First-principles data

We ran DFT (r2SCAN) on WC-type MoN (-2% uniaxial strain parallel to [1-100]) (remark: without LO-TO splitting) and found that its highest-frequency Γ mode without LO–TO splitting is 508 cm-1.
We ran DFT (PBE) on In7PAs3Sb3 (Imm2) (biaxially strained by -3% in the (001) plane) and found that its longest center-to-vertex distance in the As coordination polyhedron is 2.680 Å and its εzz (z normal to the (001) plane) is 3.132 %.